Simulation summary

zincite (zinc oxide), cerium dopant on a zinc site (CeZn), charge +2, no free-carrier scattering, 1e20 defects/cm³ by HSE06 (partly with r²SCAN force constants) + T-matrix and Boltzmann transport (remark: the same calculation in r2SCAN missed its lab check on dopants that give free carriers; the defect's scattering is probably a little low; the longest shear waves are probably too slow) => avg. phonon-defect scattering rate (ΔIFC only, f = 0.5 THz) 0.69 ns⁻¹, avg. phonon-defect scattering rate (ΔIFC only, f = 1 THz) 8.8 ns⁻¹
cubic indium phosphide [F-43m, no. 216], carbon dopant on an indium site (CIn), charge -1, C relaxed off the site, no free-carrier scattering, 1e20 defects/cm³ by HSE06 (partly with r²SCAN force constants) + T-matrix and Boltzmann transport (remark: the same calculation in r2SCAN missed its lab check on dopants that give free carriers; the defect's scattering is probably a little low; rough, as its electronic state depends on the k-points) => avg. phonon-defect scattering rate (ΔIFC only, f = 0.5 THz) 0.064 ns⁻¹, avg. phonon-defect scattering rate (ΔIFC only, f = 1 THz) 2.1 ns⁻¹, avg. phonon-defect scattering rate (ΔIFC only, f = 1.5 THz) 36 ns⁻¹, avg. phonon-defect scattering rate (ΔIFC only, f = 2 THz) 70 ns⁻¹, avg. phonon-defect scattering rate (ΔIFC only, f = 3 THz) 97 ns⁻¹
wurtzite aluminum nitride [P63mc, no. 186], ruthenium dopant on an aluminum site (RuAl), charge -2, 3 unpaired electrons, no free-carrier scattering, 1e20 defects/cm³ by HSE06 (partly with r²SCAN force constants) + T-matrix and Boltzmann transport (remark: the same calculation in r2SCAN missed its lab check on dopants that give free carriers; the defect's scattering is probably a little low; leaves out scattering by the defect's spin or reorientation) => avg. phonon-defect scattering rate (ΔIFC only, f = 2 THz) 0.73 ns⁻¹, avg. phonon-defect scattering rate (ΔIFC only, f = 3 THz) 4.5 ns⁻¹, avg. phonon-defect scattering rate (ΔIFC only, f = 4 THz) 33 ns⁻¹, avg. phonon-defect scattering rate (ΔIFC only, f = 6 THz) 140 ns⁻¹, avg. phonon-defect scattering rate (ΔIFC only, f = 8 THz) 150 ns⁻¹, avg. phonon-defect scattering rate (ΔIFC only, f = 12 THz) 150 ns⁻¹
zinc-blende GaAs [F-43m], interstitial Co, charge +1, 2 unpaired electrons, no free-carrier scattering, 1e20 defects/cm³ by PBEsol (partly with r²SCAN force constants) + T-matrix and Boltzmann transport (remark: the same calculation in r2SCAN missed its lab check on dopants that give free carriers; the defect's scattering is probably a little low; leaves out scattering by the defect's spin or reorientation) => avg. phonon-defect scattering rate (ΔIFC only, f = 0.5 THz) 0.023 ns⁻¹, avg. phonon-defect scattering rate (ΔIFC only, f = 1 THz) 0.56 ns⁻¹, avg. phonon-defect scattering rate (ΔIFC only, f = 1.5 THz) 7.9 ns⁻¹, avg. phonon-defect scattering rate (ΔIFC only, f = 2 THz) 46 ns⁻¹, avg. phonon-defect scattering rate (ΔIFC only, f = 3 THz) 32 ns⁻¹, avg. phonon-defect scattering rate (ΔIFC only, f = 4 THz) 10 ns⁻¹
ZnInGaO4 [R3m], Be on In's site, ordered model, charge -1, Be relaxed off the site, no free-carrier scattering, 1e20 defects/cm³ by r²SCAN + T-matrix and Boltzmann transport (remark: this method missed its lab check on dopants that give free carriers; the defect's scattering is probably a little low; the real, disordered material conducts heat much less well) => avg. phonon-defect scattering rate (ΔIFC only, f = 1 THz) 0.33 ns⁻¹, avg. phonon-defect scattering rate (ΔIFC only, f = 1.5 THz) 1.9 ns⁻¹
zinc-blende indium arsenide, bismuth dopant on an arsenic site (BiAs), neutral, 1e20 defects/cm³ by PBEsol (partly with r²SCAN force constants) + T-matrix and Boltzmann transport (remark: the same calculation in r2SCAN missed its lab check; the host's gap nearly or wholly closes in this functional) => avg. phonon-defect scattering rate (ΔIFC only, f = 0.5 THz) 0.027 ns⁻¹, avg. phonon-defect scattering rate (ΔIFC only, f = 1 THz) 2.2 ns⁻¹, avg. phonon-defect scattering rate (ΔIFC only, f = 1.5 THz) 35 ns⁻¹, avg. phonon-defect scattering rate (ΔIFC only, f = 2 THz) 27 ns⁻¹
4H-silicon carbide [P63mc, no. 186], calcium dopant on a carbon site (CaC), 4H polytype, hexagonal (h) C site, charge +2, Ca relaxed off the site, no free-carrier scattering, 1e20 defects/cm³ by PBEsol (partly with r²SCAN force constants) + T-matrix and Boltzmann transport (remark: the same calculation in r2SCAN missed its lab check on dopants that give free carriers; the defect's scattering is probably a little low; rough, as its electronic state depends on the k-points) => avg. phonon-defect scattering rate (ΔIFC only, f = 2 THz) 0.99 ns⁻¹, avg. phonon-defect scattering rate (ΔIFC only, f = 3 THz) 9.0 ns⁻¹, avg. phonon-defect scattering rate (ΔIFC only, f = 4 THz) 130 ns⁻¹, avg. phonon-defect scattering rate (ΔIFC only, f = 6 THz) 170 ns⁻¹, avg. phonon-defect scattering rate (ΔIFC only, f = 8 THz) 180 ns⁻¹, avg. phonon-defect scattering rate (ΔIFC only, f = 12 THz) 160 ns⁻¹
bixbyite In2O3 [Ia-3], Bi on In's site, C2-symmetric In site, charge +2, no free-carrier scattering, 1e20 defects/cm³ by PBEsol (partly with r²SCAN force constants) + T-matrix and Boltzmann transport (remark: the same calculation in r2SCAN missed its lab check on dopants that give free carriers; the defect's scattering is probably a little low) => avg. phonon-defect scattering rate (ΔIFC only, f = 0.5 THz) 0.010 ns⁻¹, avg. phonon-defect scattering rate (ΔIFC only, f = 1 THz) 0.16 ns⁻¹, avg. phonon-defect scattering rate (ΔIFC only, f = 1.5 THz) 0.86 ns⁻¹, avg. phonon-defect scattering rate (ΔIFC only, f = 2 THz) 3.1 ns⁻¹, avg. phonon-defect scattering rate (ΔIFC only, f = 3 THz) 23 ns⁻¹, avg. phonon-defect scattering rate (ΔIFC only, f = 4 THz) 31 ns⁻¹